First-principles data

Task: estimate the r²SCAN+U result for triclinic ZnNiP2O7 [P-1, triclinic].
Answer: calculated smallest direct band-gap energy Eg,dir 3.82 eV